Simulation summary

Crystal  Space group  Case  Method  Result
Cu2InGaO4  P2/m  -3% uniaxial strain along [100], other dimensions held  LDA  calculated band gap E_g 0.87 eV
Cd3PAs  Cmme  -  PBEsol  volume 24.3 Å^3/atom